amorphous oxide of In and Ga in the atomic ratio 1:5, O atom (bonded to 3 Ga; 3.28 Å from the defect) at interstitial H (charge +1; as a hydroxyl; nearest metals Ga at 2.3 Å, Ga at 2.6 Å, Ga at 2.8 Å, Ga at 2.8 Å and Ga at 2.8 Å)
functional: HSE06 on r²SCAN geometries
remark: such values missed their lab check; a learned potential made the glass
¹⁷O NMR quadrupolar coupling parameter C_Q: 3.86 MHz

amorphous oxide of In and Ga in the atomic ratio 2:1, O atom (bonded to 2 In and 2 Ga at 1.84 to 2.43 Å), pristine, quenched model 4
functional: r²SCAN with semicore states
remark: such values missed their lab check; a learned potential made the glass
¹⁷O NMR quadrupolar coupling parameter C_Q: 2.91 MHz

amorphous In-Ga-Zn oxide (In:Ga:Zn = 3:2:1), O atom (bonded to 2 In and 1 Zn at 1.92 to 2.12 Å), defect-free, quenched sample 3
functional: r²SCAN with semicore states
remark: such values missed their lab check; a learned potential made the glass
¹⁷O NMR quadrupolar coupling parameter C_Q: 3.40 MHz

amorphous oxide of In and Ga in the atomic ratio 1:2, O atom (bonded to 1 In and 2 Ga; 2.63 Å from the defect) at interstitial H (charge -1; as a hydroxyl; nearest metals Ga at 2.5 Å, Ga at 2.6 Å, In at 2.8 Å, In at 3.0 Å and In at 3.1 Å)
functional: HSE06 on r²SCAN geometries
remark: such values missed their lab check; a learned potential made the glass; metals trap two of the electrons, and in HSE06 such forms are almost never as stable as charge +1; includes a lasting rearrangement of the glass
¹⁷O NMR quadrupolar coupling parameter C_Q: 5.63 MHz

a-InGaZnO (In:Ga:Zn = 2:3:1), O atom (bonded to 1 In and 2 Ga; to 2 In and 1 Ga without the defect; 3.95 Å from the defect) at an O vacancy holding one H (charge +1; as H on metal; the missing O was bonded to 1 In, 2 Ga and 1 Zn; nearest metals Ga at 2.0 Å, Zn at 2.1 Å, In at 2.3 Å, Ga at 2.4 Å and Ga at 3.4 Å)
functional: r2SCAN
remark: such values missed their lab check; a learned potential made the glass; includes a lasting rearrangement of the glass
¹⁷O NMR quadrupolar coupling parameter C_Q: -4.01 MHz
electric-field-gradient (EFG) asymmetry η: 0.88

amorphous oxide of Ga and Zn in the atomic ratio 5:1, O atom (bonded to 2 Ga and 1 Zn at 1.81 to 1.92 Å), pristine, quenched model 7
functional: LAK on r²SCAN geometries
remark: such values missed their lab check; a learned potential made the glass
¹⁷O NMR quadrupolar coupling parameter C_Q: 6.44 MHz